We ran rev-vdW-DF2 on the reaction CHCHO* → CHCO* + H* on Rh(211) (remark: this method missed its lab check) and found that its activation barrier from the adsorbed reactant is 0.81 eV.
When the reaction Ir(EtCp)(cod)* → Ir(cyclo[C(CHCH3)CHCHCHCH])(cod)* + H* on Ir(211) (cod: 1,5-cyclooctadiene) is calculated with rev-vdW-DF2 (remark: this method missed its lab check), the activation barrier from the adsorbed reactant is 0.73 eV and the energy of the transition state relative to the gas-phase reactant is -3.62 eV.
We ran RPBE//rev-vdW-DF2 on MoO₂Cl₂(ads) → MoO₂Cl(ads) + Cl(ads) on Mo(110) at a NH precoverage of 10.7 nm⁻² (1.12 nm² cell) (remark: the layer rearranges into a higher form than its reference, and a lower one may exist; only an estimate, as no saddle converged) and found that its activation barrier from the adsorbed reactant is 0.68 eV, its energy of the transition state relative to the gas-phase reactant is 0.24 eV and its energy of the transition state less that on the clean surface, both relative to the gas is 2.64 eV.
When dissociation of cyclo[CH₂CH₂CH₂CH₂CH₂CH₂]* into cyclo[CH₂CH₂CH₂CH₂CH₂CH]* and H* on the Ru/Si-terminated (110) slab of CsCl-type RuSi is calculated with optB88-vdW//rev-vdW-DF2 (remark: the same calculation in rev-vdW-DF2 missed its lab check), the activation barrier from the adsorbed reactant is 1.15 eV and the energy of the transition state relative to the gas-phase reactant is 0.51 eV.
When SiF₂N(CH₃)₂(a) → N(CH₃)₂(a) + SiF₂(a) at the Si-terminated MoSi₂(112) surface, tetragonal polymorph is calculated with RPBE//rev-vdW-DF2, the activation barrier from the adsorbed reactant is 0.55 eV.
We ran optB88-vdW//rev-vdW-DF2 on the reaction Ti(CH2)* → Ti* + CH2* on Al-terminated Al3Ti(110) (remark: the same calculation in rev-vdW-DF2 missed its lab check; the program warned about an electronic state) and found that its activation barrier from the adsorbed reactant is 0.69 eV.
We ran r2SCAN+rVV10//rev-vdW-DF2 on H₂(ads) → 2 H(ads) on acac-covered Ru(0001) (1.9 ligands nm⁻²) (1.59 nm² cell, acac: acetylacetonate) (remark: the same calculation in rev-vdW-DF2 missed its lab check on clean surfaces' barriers; an adsorbed state may be short-lived) and found that its activation barrier from the adsorbed reactant is 0.19 eV.
We ran RPBE//rev-vdW-DF2 on the surface reaction CH₂N(CH₂)CHC* → CH₂N(CH)CHC* + H* on the Ni-terminated δ-Ni₂Si(100) surface (axes b < a < c) and found that its activation barrier from the adsorbed reactant is 0.98 eV.
We ran optB88-vdW//rev-vdW-DF2 on decomposition of adsorbed CHCC to adsorbed CH and adsorbed C2 on Al-terminated θ-CuAl₂(001) (remark: the same calculation in rev-vdW-DF2 missed its lab check; the surface itself rearranges) and found that its activation barrier from the adsorbed reactant is 1.36 eV.
When the decomposition of surface-bound C₂H₅ to surface-bound CH₃ and CH₂ on aluminum-terminated Al₃Ta(110) is calculated with optB88-vdW//rev-vdW-DF2 (remark: the same calculation in rev-vdW-DF2 missed its lab check), the activation barrier from the adsorbed reactant is 2.00 eV.
We ran optB88-vdW//rev-vdW-DF2 on the reaction (CH3)3CNH* → (CH3)3CN* + H* on Mo/N-terminated β-Mo2N(001) (remark: the same calculation in rev-vdW-DF2 missed its lab check) and found that its activation barrier from the adsorbed reactant is 1.05 eV.
We ran rev-vdW-DF2 on the reaction Al(CH3)(Cp)* → Al(CH3)* + (Cp)* on Al-terminated γ-TiAl(110) (remark: this method missed its lab check) and found that its activation barrier from the adsorbed reactant is 0.30 eV.